- C diffusion along the coincidence interface of Mo(110) with TiN(001), coincidence-site match of 12:10 surface cells, θ = 26.2°, TiN strain -1.9%, -4.1%: DFT (r2SCAN) (remark: this method missed its lab check; an idealized interface) substitutional C energy relative to the most stable C site there 1.62 eV, energy of the C interstitial relative to the lowest-energy C configuration there 0.00 eV
- C diffusion along the Σ5(210)[001] STGB in fcc Au: RPBE (remark: the same calculation in r2SCAN missed its lab check) substitutional C energy relative to the most stable C site there 0.03 eV, energy of the C interstitial relative to the lowest-energy C configuration there 0.00 eV
- C diffusion along the Σ7 (21-30)[0001] symmetric tilt grain boundary in hcp Ru: DFT (r2SCAN) (remark: this method missed its lab check) substitutional C energy relative to the most stable C site there 0.77 eV, energy of the C interstitial relative to the lowest-energy C configuration there 0.00 eV
- C diffusion along the coincidence interface of Ir(111) with Ti-terminated TiN(111), matched at 16:13 surface cells, rotated by 13.9°, TiN strained by 0.8% and 0.8%: RPBE (remark: the same calculation in r2SCAN missed its lab check; an idealized interface; metastable, as the host can rebuild around the defect) substitutional C energy relative to the most stable C site there 2.18 eV